DFT results

## Al2 Ca1 La1 Si2 (P$\bar{3}$m1), $\mathrm{Na_{Ca}}$, 1/4 substitution
DFT (PBEsol) results
DOS near E$_F$ (about ±0.4 eV): 0.447 states/eV per atom

## HfZrS3Te (P-3m1), neutral Zr vacancy, 36-atom cell, from the pure elements
r2SCAN meta-GGA results
remark: doubtful: it includes the strain energy of another functional's geometry
E$_f$: 4.91 eV

## Au1 Co4 Zr1 (F$\bar{4}$3m)
r²SCAN+rVV10 results
DOS near E$_F$ (about ±0.4 eV): 0.988 states/eV per atom
spin polarisation in the vicinity of the Fermi level: -55.70 %
max. atomic spin moment m$_s$: 1.808 μ_B

## Ag2 Cd1 S3 Si1 Te1 (Cm), (010)-oriented surface, 15.7 Å slab
r2SCAN meta-GGA results
E$_{vac}$ − E$_{CBM}$: 4.25 eV

## Al1 Bi1 Se1 (P2$_1$/m), 2D form, 1-layer
rVV10 results
VBM depth below vacuum: 4.44 eV

## Ca1 Cu1 Ru1 Si2 (I$\bar{4}$m2), (100)-oriented surface, 6.0 Å slab
HSE06 hybrid DFT results
DOS near E$_F$ (about ±0.2 eV): 0.356 states/eV per atom

## ordered CsAl$_{0.5}$Ga$_{0.5}$H$_2$ (Pm)
MACE-MPA-0 (machine-learned potential) results
V/N: 23.8 A^3/atom

## Ga2 Ge3 N8 Zn3 (P$\bar{4}$), $\mathrm{V_{Ge}}^{×}$ (site 2 of 2), supercell size: 32 atoms, reference: pure elements
DFT (PBEsol) results
remark: doubtful
E$_f$: 7.78 eV